First-principles data

mBJ gives a neutral Sn vacancy in BaAlSnH (space group P3m1) (36-atom cell) (remark: doubtful) a total magnetic moment per cell of 0.500 μB and a max. atomic spin moment m_s of 0.019 μB.
PBEsol gives a neutral Sb-on-In antisite defect (next to 2 P and 2 Sb) in In5AlP4Sb2 (space group Pmm2) (supercell of 24 atoms) a total magnetic moment per cell of 0.097 μB and a max. atomic spin moment m_s of 0.020 μB.